| Compound | Space group | Case | Method | Remark | Result |
|---|---|---|---|---|---|
| monoclinic zirconium oxide | - | interstitial carbon atom, spin state with total moment 1 μB for defect charge -3 and 0 μB for defect charge -4, metastable form of the defect at charge -4 | r2SCAN + one-dimensional multiphonon theory with HSE06 coupling | one charge is never the lowest (negative U); the same atoms are lower as another defect; the repulsion is overstated; such values missed their lab check badly, and real capture can be far faster | direct NMP electron capture cross section, 300 K, charge state -3 1.3e-20 cm² |
| indium gallium zinc oxide | P2/m | fluorine dopant on an oxygen site complexed with an interstitial fluorine atom, cation-ordered structure, O site coordinated by 2 Ga + 2 Zn (mean distance 1.99 Å), total magnetic moment 1 μB for q = +1 and 0 μB for q = 0 | HISS + one-dimensional multiphonon theory with HSE06 coupling | other routes probably dominate; such values missed their lab check badly, and real capture can be far faster | direct NMP electron capture cross section, 300 K, charge state +1 2.1e-18 cm² |
| anatase titania | I41/amd | titanium vacancy defect, N↑ − N↓ equivalent to 1 μB at q = -3 and 0 μB at q = -4 | HISS + one-dimensional multiphonon theory with HSE06 coupling | one charge is never the lowest (negative U); such values missed their lab check badly, and real capture can be far faster | direct NMP electron capture cross section, 300 K, charge state -3 2.5e-20 cm² |
| alpha-germanium | - | substitutional arsenic dopant complexed with a substitutional phosphorus dopant, N↑ − N↓ equivalent to 0 μB at q = +2 and 1 μB at q = +1 | HISS + one-dimensional multiphonon theory with HSE06 coupling | the pair isn't bound at some charges; from an extrapolated curve; other routes probably dominate; such values missed their lab check badly, and real capture can be far faster | direct NMP electron capture cross section, 300 K, charge state +2 1.9e-15 cm² |
| ordered Hf0.5Zr0.5O2 | Pc | tungsten dopant on a hafnium site complexed with an interstitial hydrogen atom, N↑ − N↓ equivalent to 0 μB at q = +3 and 1 μB at q = +2 | r2SCAN + one-dimensional multiphonon theory with HSE06 coupling | the pair isn't bound at some charges; from an extrapolated curve; other routes probably dominate; such values missed their lab check badly, and real capture can be far faster | direct NMP electron capture cross section, 300 K, charge state +3 1.4e-19 cm² |
| corundum (aluminium oxide) | - | silicon dopant on an aluminum site complexed with an interstitial hydrogen atom, spin state with total moment 1 μB for defect charge +1 and 0 μB for defect charge 0, metastable form of the defect at charge +1 | HSE06 + one-dimensional multiphonon theory | one charge is never the lowest (negative U); other routes probably dominate; such values missed their lab check badly, and real capture can be far faster | direct NMP electron capture cross section, 300 K, charge state +1 1e-14 cm²; direct NMP electron capture cross section, 150 K, charge state +1 1.8e-14 cm²; direct NMP electron capture cross section, 450 K, charge state +1 8.7e-15 cm²; electron trapping coefficient at room temperature via direct multiphonon emission, trap charge state +1 prior to capture 1.9e-07 cm³/s; thermal activation energy of σn near 300 K, electron capture at q = +1 -0.02 eV |
| wurtzite gallium(III) nitride | P63mc | lithium dopant on a gallium site complexed with a magnesium dopant on a gallium site, spin state with total moment 1 μB for defect charge 0 and 2 μB for defect charge -1, metastable form of the defect at charge -1 | DD-r2SCAN + one-dimensional multiphonon theory with HSE06 coupling | from an extrapolated curve; other routes probably dominate; such values missed their lab check badly, and real capture can be far faster | direct nonradiative multiphonon hole capture cross section at room temperature, initial charge state -1 3.1e-24 cm² |
| 4H-carborundum | - | sulfur dopant on a carbon site complexed with a silicon vacancy defect, C_h–Si_k site pair, total magnetization 1 μ_B (q = -1) and 0 μ_B (q = -2) | HSE06 + one-dimensional multiphonon theory | the carrier changes its orbital on the way; such values missed their lab check badly, and real capture can be far faster | direct NMP electron capture cross section, 300 K, charge state -1 6e-19 cm²; direct NMP electron capture cross section, 150 K, charge state -1 1.3e-19 cm²; direct NMP electron capture cross section, 450 K, charge state -1 1.5e-18 cm²; electron trapping coefficient at room temperature via direct multiphonon emission, trap charge state -1 prior to capture 1.2e-11 cm³/s; thermal activation energy of σn near 300 K, electron capture at q = -1 0.06 eV |
| β-Ga2O3 | C2/m | S on O's site next to a vacancy of Ga, on the Ga site with 4 O neighbours at a mean 1.84 Å and the O site with 3 Ga neighbours at a mean 1.87 Å, net spin 0 μB at charge +1 and 1 μB at charge 0 | HSE06 + one-dimensional multiphonon theory | one charge is never the lowest (negative U); the same atoms are lower as another defect; it has rearranged away from the named sites; the host also self-traps holes; such values missed their lab check badly, and real capture can be far faster | direct nonradiative multiphonon hole capture cross section at room temperature, initial charge state 0 6.1e-19 cm²; direct nonradiative multiphonon hole capture cross section at T = 150 K, initial charge state 0 2.6e-19 cm²; direct nonradiative multiphonon hole capture cross section at T = 450 K, initial charge state 0 1.7e-18 cm²; hole trapping coefficient at room temperature via direct multiphonon emission, trap charge state 0 prior to capture 3.7e-12 cm³/s; apparent activation energy Eσ for hole capture at charge 0, from the cross-section near 300 K 0.06 eV |
| A-type lanthanum(III) oxide | - | copper dopant on a lanthanum site, N↑ − N↓ equivalent to 0 μB at q = 0 and 1 μB at q = -1 | DD-r2SCAN + one-dimensional multiphonon theory with HSE06 coupling | it has rearranged away from the named sites; the host also self-traps holes; other routes probably dominate; such values missed their lab check badly, and real capture can be far faster | direct nonradiative multiphonon hole capture cross section at room temperature, initial charge state -1 1.1e-15 cm² |
| rutile GeO2 | P42/mnm | Ni on Ge's site, net spin 0 μB at charge 0 and 1 μB at charge -1 | HSE06 + one-dimensional multiphonon theory | from an extrapolated curve; such values missed their lab check badly, and real capture can be far faster | direct NMP electron capture cross section, 300 K, charge state 0 7.3e-21 cm²; direct NMP electron capture cross section, 150 K, charge state 0 4.4e-21 cm²; direct NMP electron capture cross section, 450 K, charge state 0 2.2e-20 cm²; electron trapping coefficient at room temperature via direct multiphonon emission, trap charge state 0 prior to capture 1.6e-13 cm³/s; thermal activation energy of σn near 300 K, electron capture at q = 0 0.05 eV |
| diamond (carbon) | - | substitutional beryllium dopant complexed with a single vacancy, N↑ − N↓ equivalent to 1 μB at q = +1 and 0 μB at q = 0 | HISS + one-dimensional multiphonon theory with HSE06 coupling | such values missed their lab check badly, and real capture can be far faster | direct nonradiative multiphonon hole capture cross section at room temperature, initial charge state 0 9.8e-17 cm² |
| rutile SnO2 | P42/mnm | Cu on Sn's site, net spin 3 μB at charge 0 and 2 μB at charge -1 | HSE06 + one-dimensional multiphonon theory | the spin is unsure; other routes probably dominate; such values missed their lab check badly, and real capture can be far faster | direct NMP electron capture cross section, 300 K, charge state 0 5.1e-22 cm²; direct NMP electron capture cross section, 150 K, charge state 0 1.2e-22 cm²; direct NMP electron capture cross section, 450 K, charge state 0 1.6e-21 cm²; electron trapping coefficient at room temperature via direct multiphonon emission, trap charge state 0 prior to capture 1.2e-14 cm³/s; thermal activation energy of σn near 300 K, electron capture at q = 0 0.07 eV |
| zinc-blende gallium(III) phosphide | F-43m | phosphorus-on-gallium antisite, N↑ − N↓ equivalent to 0 μB at q = +2 and 1 μB at q = +1 | DD-r2SCAN + one-dimensional multiphonon theory with HSE06 coupling | such values missed their lab check badly, and real capture can be far faster | direct nonradiative multiphonon hole capture cross section at room temperature, initial charge state +1 1.9e-18 cm² |
| monoclinic hafnium dioxide | P21/c | yttrium dopant on a hafnium site complexed with an oxygen vacancy defect, O site with 3 Hf ligands, mean bond length 2.08 Å, net spin moment 0 μB when the charge is +1 and 1 μB when it is 0, metastable geometry at charge 0 | r2SCAN + one-dimensional multiphonon theory with HSE06 coupling | from an extrapolated curve; near or past the s-wave limit, so it only shows fast capture; such values missed their lab check badly, and real capture can be far faster | direct NMP electron capture cross section, 300 K, charge state +1 5.1e-14 cm² |
| zinc-blende GaAs | F-43m | Si on As's site next to a vacancy of As, net spin 0 μB at charge 0 and 1 μB at charge -1 | HISS + one-dimensional multiphonon theory with HSE06 coupling | one charge is never the lowest (negative U); such values missed their lab check badly, and real capture can be far faster | direct NMP electron capture cross section, 300 K, charge state 0 1.7e-15 cm² |
| Si2N2O | Cmc21 | F on O's site, net spin 0 μB at charge +1 and 1 μB at charge 0 | r2SCAN + one-dimensional multiphonon theory with HSE06 coupling | one charge is never the lowest (negative U); one vibration describes it poorly; other routes probably dominate; such values missed their lab check badly, and real capture can be far faster | direct nonradiative multiphonon hole capture cross section at room temperature, initial charge state 0 4e-22 cm² |
| 2H-molybdenum(IV) sulfide | P63/mmc | interstitial hydrogen atom, N↑ − N↓ equivalent to 1 μB at q = 0 and 0 μB at q = -1 | DD-r2SCAN + one-dimensional multiphonon theory with HSE06 coupling | from an extrapolated curve; such values missed their lab check badly, and real capture can be far faster | direct NMP electron capture cross section, 300 K, charge state 0 3.2e-16 cm² |
| wurtzite AlN | P63mc | Mg on Al's site next to a vacancy of Al, net spin 2 μB at charge 0 and 3 μB at charge -1 | HSE06 + one-dimensional multiphonon theory | the spin is unsure; may be a broken-symmetry spin state; other routes probably dominate; such values missed their lab check badly, and real capture can be far faster | direct nonradiative multiphonon hole capture cross section at room temperature, initial charge state -1 1.2e-17 cm²; direct nonradiative multiphonon hole capture cross section at T = 150 K, initial charge state -1 1.3e-17 cm²; direct nonradiative multiphonon hole capture cross section at T = 450 K, initial charge state -1 1.7e-17 cm²; hole trapping coefficient at room temperature via direct multiphonon emission, trap charge state -1 prior to capture 1.1e-10 cm³/s; apparent activation energy Eσ for hole capture at charge -1, from the cross-section near 300 K 0.01 eV |
| zinc-blende InP | F-43m | Cr on In's site, net spin 2 μB at charge +1 and 3 μB at charge 0 | HSE06 + one-dimensional multiphonon theory | may be a broken-symmetry spin state; such values missed their lab check badly, and real capture can be far faster | direct nonradiative multiphonon hole capture cross section at room temperature, initial charge state 0 2.8e-14 cm²; direct nonradiative multiphonon hole capture cross section at T = 150 K, initial charge state 0 4.8e-14 cm²; direct nonradiative multiphonon hole capture cross section at T = 450 K, initial charge state 0 1.9e-14 cm²; hole trapping coefficient at room temperature via direct multiphonon emission, trap charge state 0 prior to capture 3.9e-07 cm³/s; apparent activation energy Eσ for hole capture at charge 0, from the cross-section near 300 K -0.02 eV |
| zirconium orthosilicate | I41/amd | zirconium vacancy defect, spin state with total moment 0 μB for defect charge 0 and 1 μB for defect charge -1, metastable form of the defect at charge -1 | HISS + one-dimensional multiphonon theory with HSE06 coupling | a lower electronic state was found; one charge is never the lowest (negative U); the carrier changes its orbital on the way; one vibration describes it poorly; near or past the s-wave limit, so it only shows fast capture; such values missed their lab check badly, and real capture can be far faster | direct nonradiative multiphonon hole capture cross section at room temperature, initial charge state -1 3.3e-13 cm² |
| CuAu-type In0.5Ga0.5As | - | copper dopant on a gallium site, N↑ − N↓ equivalent to 1 μB at q = -1 and 0 μB at q = -2 | HISS + one-dimensional multiphonon theory with HSE06 coupling | from an extrapolated curve; other routes probably dominate; such values missed their lab check badly, and real capture can be far faster | direct nonradiative multiphonon hole capture cross section at room temperature, initial charge state -2 7.8e-21 cm² |
| diamond cubic elemental silicon | Fd-3m | substitutional germanium dopant complexed with a native silicon interstitial, N↑ − N↓ equivalent to 0 μB at q = +2 and 1 μB at q = +1 | HSE06 + one-dimensional multiphonon theory | one charge is never the lowest (negative U); such values missed their lab check badly, and real capture can be far faster | direct nonradiative multiphonon hole capture cross section at room temperature, initial charge state +1 3.2e-18 cm²; direct nonradiative multiphonon hole capture cross section at T = 150 K, initial charge state +1 2.3e-19 cm²; direct nonradiative multiphonon hole capture cross section at T = 450 K, initial charge state +1 1e-17 cm²; hole trapping coefficient at room temperature via direct multiphonon emission, trap charge state +1 prior to capture 4.9e-11 cm³/s; apparent activation energy Eσ for hole capture at charge +1, from the cross-section near 300 K 0.09 eV |
| B3 aluminium arsenide | - | aluminum vacancy defect, N↑ − N↓ equivalent to 3 μB at q = 0 and 2 μB at q = -1 | r2SCAN + one-dimensional multiphonon theory with HSE06 coupling | the spin is unsure; from an extrapolated curve; other routes probably dominate; such values missed their lab check badly, and real capture can be far faster | direct nonradiative multiphonon hole capture cross section at room temperature, initial charge state -1 6.7e-16 cm² |